First-principles data

| Crystal | Space group | System | Functional | Remark | Result |
|---|---|---|---|---|---|
| La2Pt4AlGeSi2 | P4mm, tetragonal | 1 + 1 superlattice | GGA-PBE | - | D_calc 10.53 g/cm3; average nearest-neighbor distance 2.654 Å; length of lattice vector a 4.366 Å; lattice parameter c 10.05 Å; mean Ge–neighbor distance (5 nearest neighbors) 2.561 Å; mean Al–neighbor distance (5 nearest neighbors) 2.550 Å |
| Ni3SeS | R32, rhombohedral | 2 + 2 superlattice | PET-OMat-S (machine-learned potential) | - | E_form -0.31 eV per atom |
| h-ScN | - | - | LDA (VWN) | doubtful: the gap is so narrow that the bands may be inverted | hole conductivity effective mass (directional harmonic mean) 0.323 m0 |
| BaSrO4 | P4/mmm, tetragonal | 1 + 1 superlattice | GGA-PBE | - | hole conductivity effective mass (directional harmonic mean) 2.595 m0 |
| TiTaSiGe | Pmm2 | - | RPBE | - | density of states within about 0.4 eV of the Fermi energy 0.503 states/eV per atom |
| Cu2CoSn | Cmcm, orthorhombic | - | GGA-PBE | - | E_form 0.07 eV per atom |
| Sr2SeSO6 | P-1, triclinic | 2 + 2 superlattice | GGA-PBEsol | - | computed E_gap 3.45 eV |
| ZrTiN2 | P-6m2, hexagonal | 3 + 3 superlattice | PET-OMat-S (machine-learned potential) | - | V/N 10.9 A^3/atom |